Calculated properties

Nb2Rh2InSb [I-42d] was studied in PBEsol (remark: doubtful: the gap is so narrow that the bands may be inverted), where its orientationally averaged effective hole mass (harmonic average) equals 0.251 m_0. Within r2SCAN+D3(BJ)-ATM, Ga2In3P4Sb [Cm] is found to have an orientationally averaged effective hole mass (harmonic average) of 0.155 m_0. SrAu2SnS4 [I222] was studied in r2SCAN, where its orientationally averaged effective hole mass (harmonic average) equals 0.674 m_0. Within TASK, a two-dimensional structure of BSe [R3m] (layer count 1) is found to have an orientationally averaged effective hole mass (harmonic average) of 3.417 m_0. Within LDA, GaInRb2As2O [Cm] (remark: doubtful) is found to have an orientationally averaged effective hole mass (harmonic average) of 0.297 m_0. Within HSE06, ZnGeO3 ilmenite is found to have an orientationally averaged effective hole mass (harmonic average) of 1.990 m_0. Be2SeTe [I-42d] was studied in PBEsol, where its orientationally averaged effective hole mass (harmonic average) equals 0.393 m_0, its Voigt–Reuss–Hill shear modulus equals 46.77 GPa, its VRH Young's modulus equals 114.4 GPa, its elastic stiffness c11 equals 114.1 GPa and its elastic stiffness c12 equals 45.97 GPa. Within PBEsol, Cs4CuBr3 [Cmmm] (remark: doubtful) is found to have an orientationally averaged effective hole mass (harmonic average) of 1.915 m_0. Within r2SCAN, ZrHfLaKO6 [Cm] is found to have an orientationally averaged effective hole mass (harmonic average) of 2.217 m_0. Within r2SCAN, SrLa2SnO6 [R3] (remark: doubtful) is found to have an orientationally averaged effective hole mass (harmonic average) of 2.446 m_0. beta-Mg2P2O7 [C2/m] was studied in HLE16 (remark: doubtful), where its orientationally averaged effective hole mass (harmonic average) equals 3.026 m_0. Within r2SCAN+D3(BJ), AuAgAsPO4 [Pm] is found to have an orientationally averaged effective hole mass (harmonic average) of 0.277 m_0. Within PBEsol, Sr4Li4AsP3 [Pm] is found to have an orientationally averaged effective hole mass (harmonic average) of 0.346 m_0, a Voigt–Reuss–Hill shear modulus of 31.48 GPa, a VRH Young's modulus of 76.47 GPa, a highest phonon frequency at q = 0 for the cell used in the calculation of 377.3 cm^-1, an enthalpy of mixing ΔH_mix from the Pnma end members LiSrAs and LiSrP of 2.030 meV atom⁻¹ and a VRH Poisson's ratio of 0.215. MgGeN2 [I-42d] was studied in rev-vdW-DF2, where its orientationally averaged effective hole mass (harmonic average) equals 0.562 m_0. Within r2SCAN, ScInN2 [Pmc21] is found to have an orientationally averaged effective hole mass (harmonic average) of 1.615 m_0. Sn2SrO3 [Cmcm] was studied in HSE06, where its orientationally averaged effective hole mass (harmonic average) equals 0.262 m_0.